DFT results

According to PBEsol, a (100)-oriented surface of AuFe2Rh (space group I4/mmm) (7.6 Å thin film) has a γ_surf of 2.26 J/m^2. According to vdW-DF2, a (110)-oriented surface of Pd4Pt4Zn (space group I4/mmm) (11.6 Å thin film) (remark: doubtful: it includes the strain energy of another functional's geometry) has a γ_surf of 1.11 J/m^2.